Computed values

Calculations on triclinic Cs2Mg2RhSb3O12 [P-1, triclinic] with hybrid DFT (HSE06) yield a calculated bandgap of 3.0 eV. Calculations on SnGeSeS [Pmc21] with hybrid DFT (HSE06) yield a calculated bandgap of 1.3 eV. With DD-r2SCANH with spin-orbit coupling, we obtain for monoclinic K2ZrSnTe4 [P2/c, monoclinic] a calculated bandgap of 1.2 eV. With hybrid DFT (HSE06), we obtain for monoclinic PtMoO4 [C2/c, monoclinic] a calculated bandgap of 2.7 eV. Calculations on V5W4S [Cmcm] with DFT-PBEsol yield a calculated bandgap of 0.0 eV. With r2SCAN+rVV10, we obtain for monoclinic HgS8 [C2, monoclinic] a calculated bandgap of 0.9 eV. Calculations on cubic Rb8WP4 [Fd-3m, cubic] with hybrid DFT (HSE06) yield a calculated bandgap of 0.0 eV. With hybrid DFT (HSE06), we obtain for cubic V2TeO7 [P2_13, cubic] a calculated bandgap of 2.4 eV. Calculations on orthorhombic CdZn2O3 [Cmc2_1, orthorhombic] with hybrid DFT (HSE06) yield a calculated bandgap of 1.9 eV. With hybrid DFT (HSE06), we obtain for Sc2HfO5 [P-1] a calculated bandgap of 5.7 eV. Calculations on TlNdS2 [R-3m] with DD-RSH-CAM (remark: 4f levels left out) yield a calculated bandgap of 2.4 eV. Calculations on hexagonal Cs2Ni3C14Bi4 [P6/m, hexagonal] with hybrid DFT (HSE06) yield a calculated bandgap of 0.0 eV. Calculations on Dy5Al3O12 [Ia-3d] with DFT (r2SCAN) (remark: 4f levels left out) yield a calculated bandgap of 4.4 eV. Calculations on monoclinic Li5Ag3Sn4O12 [C2/m, monoclinic] with r2SCAN+rVV10 yield a calculated bandgap of 1.9 eV. Calculations on TlCa2NbO6 [P21/c] with DFT-PBEsol yield a calculated bandgap of 2.2 eV. Calculations on orthorhombic Ca2Hg5In [Pmmn, orthorhombic] with r2SCAN+rVV10 yield a calculated bandgap of 0.0 eV. Calculations on monoclinic KPb6MoS24 [Pm, monoclinic] with hybrid DFT (HSE06) yield a calculated bandgap of 0.0 eV. With hybrid DFT (HSE06), we obtain for monoclinic Sr11EuBi12Cu12S36 [Pm, monoclinic] a calculated bandgap of 1.7 eV. Calculations on monoclinic SrPbSnTeSe2 [Cm, monoclinic] (ISPIN = 1) with r2SCAN+rVV10 yield a calculated bandgap of 0.8 eV. With hybrid DFT (HSE06), we obtain for hexagonal HfAuIn [P6_3mc, hexagonal] a calculated bandgap of 0.0 eV. Calculations on triclinic Li5Ga11Sb6SiSe9S3 [P1, triclinic] with G0W0 with spin-orbit coupling yield a calculated bandgap of 2.1 eV. Calculations on trigonal NaHf4Sn2B6 [P-3m1, trigonal] with DFT (r2SCAN) yield a calculated bandgap of 0.0 eV. Calculations on tetragonal BaSrZrO4 [P-42_1m, tetragonal] with hybrid DFT (HSE06) yield a calculated bandgap of 4.8 eV. Calculations on monoclinic Ag2MgSiSe3S [Cm, monoclinic] with r2SCAN+rVV10 yield a calculated bandgap of 1.3 eV.